DFT results

Task: estimate the PET-OMat-S+D3(BJ) (machine-learned potential) result for Bi1 Ge1 I6 Tl1 [No. 149].
Answer: volume 42.5 Å³ per atom

Task: estimate the vdW-DF-cx result for Cd1 Mg1 O4 Zn2 [No. 65].
Answer: mean electron effective mass 0.18 electron masses

Task: estimate the DFT-PBEsol result for Cu1 Hf1 Ti1 [No. 129].
Answer: formation energy -0.13 eV per atom

Task: estimate the DFT (LDA) result for LiB (lithium monoboride) [No. 194].
Answer: formation energy -0.15 eV per atom

Task: estimate the DFT (r2SCAN) result for Al1 Hf1 N6 Zr4 [No. 12] (-0.5% equibiaxial strain in (001)).
Answer: lattice constant a 12.31 Å, lattice constant b 3.244 Å, lattice constant c 8.067 Å, density 7.093 g/cm³, mean distance to the nearest neighbour 2.044 Å and shortest distance from Zr to its first shell of neighbours 2.038 Å

Task: estimate the PET-OMAD-S (machine-learned potential) result for Al4 Nb1 Ru5 [No. 123].
Answer: elastic constant C44 107.7 GPa, Poisson's ratio (Hill average) 0.281, longitudinal speed of sound in a polycrystal 6.417 km/s, transverse speed of sound in a polycrystal 3.542 km/s and elastic Debye temperature 491.4 K

Task: estimate the DFT-PBEsol result for Hg1 Pb2 S4 Sn1 [No. 166] (remark: doubtful: the cell is unstable against strain in DFT).
Answer: elastic constant C11 70.83 GPa, elastic constant C12 75.29 GPa, elastic constant C13 51.54 GPa, elastic constant C33 87.28 GPa and elastic constant C44 -13.80 GPa

Q: What does DFT (r2SCAN) give for TiAl3-type Pd3In (+2.4% shear, axes [100] and [001])?
A: The reflectance at 589 nm is 62.67 %, the refractive index at 589 nm is 2.405, the extinction coefficient at 589 nm is 3.765, the refractive index at 193 nm is 1.348 and the extinction coefficient at 193 nm is 1.422.